Calculated properties

Q: What does r2SCAN+rVV10 give for a free-standing 2D crystal of SnAt2 (space group P63mc, #186) (3-layer-thick film)?
A: The energy of cleavage is 0.2 J/m^2.

Q: What does rVV10 give for a free-standing 2D crystal of CeH2P2O6 (space group P-3m1, #164) (2-layer-thick film)?
A: The energy of cleavage is 0.3 J/m^2.